We ran MACE-MPA-0 (machine-learned potential) on YTaN2O in No. 154 and found that its energy relative to the P21/c phase is 88.96 meV/atom.

When Cs2HfO3 in Cmce is calculated with DFT-LDA (remark: doubtful: it includes the strain energy of another functional's geometry), the energy relative to the P21/c phase is -25.84 meV/atom.

We ran LDA (VWN) on AuS in No. 225 (remark: doubtful: it includes the strain energy of another functional's geometry) and found that its energy relative to the P21/c phase is 136.1 meV/atom.

When BF2 in No. 136 is calculated with rev-vdW-DF2, the energy relative to the P21/c phase is 1193 meV/atom.

When Cl in No. 12 is calculated with r²SCAN+D3(BJ), the energy relative to the P21/c phase is 5.01 meV/atom.

We ran r²SCAN+D3(BJ) on CdI2-type SnSe2 and found that its energy relative to the P21/c phase is -86.51 meV/atom.

When PtSe2 in No. 194 is calculated with DFT-LDA (remark: doubtful: it includes the strain energy of another functional's geometry), the energy relative to the P21/c phase is 250.1 meV/atom.